Formula & Case & Functional & Unit-cell edge length a [Å] & Length of lattice vector b [Å] & Lattice parameter c [Å] & Mean dopant–neighbour distance over the 6 closest atoms [Å] & Volume change per atom [%] \\
\hline
beta-B3Si & Fe_B (site 2 of 4), 1 out of 48 & r2SCAN & 8.317 & 12.70 & 6.223 & 2.019 & 0.837 \\